Ni4Au3Si (space group P4/mmm, No. 123) (under 9 GPa pressure) was studied in r²SCAN (remark: doubtful: the average over energy may be far from the value at the Fermi level itself, and can even change the other way), where its N(E) within ~0.2 eV of E_F equals 0.797 states/eV per atom.

Zn4PbS3Te2 (space group I4/mmm, No. 139) (cell parameters taken from PbCd4S3Te2) was studied in r²SCAN, where its N(E) within ~0.2 eV of E_F equals 0.171 states/eV per atom.

Within PBEsol, Co5Pd2 (space group C2/m) is found to have a N(E) within ~0.2 eV of E_F of 0.980 states/eV per atom, a spin polarization around the Fermi energy of -73.04 % and a maximum atom-resolved spin moment of 1.760 μB.

Mo2PtSe2Te4 (space group P-6m2, No. 187) ((0001)-plane biaxial strain: +2%) was studied in HSE12, where its N(E) within ~0.2 eV of E_F equals 0.186 states/eV per atom.

Within MS2, CsCl-type RhIn (space group Pm-3m) is found to have a N(E) within ~0.2 eV of E_F of 0.607 states/eV per atom and a Fermi velocity averaged over the Fermi surface of 3.664 10⁵ m/s.

Within r²SCAN, NiAu5Ir4 (space group P4/mmm, No. 123) (cell parameters taken from Ir4Rh5Ni) is found to have a N(E) within ~0.2 eV of E_F of 1.193 states/eV per atom.

Within PBEsol, Zr4HfCN4 (space group R3m, No. 160) ([1-100] axis strained by +1.5%, remaining dimensions unchanged) is found to have a N(E) within ~0.2 eV of E_F of 0.308 states/eV per atom, an energy relative to the unstrained structure of 3.634 meV/atom and a uniaxial stress (tension positive) of 6.768 GPa.

In3AgIr2Y3 (space group P-62m, No. 189) (under 4 GPa pressure) was studied in revTPSS, where its N(E) within ~0.2 eV of E_F equals 0.611 states/eV per atom.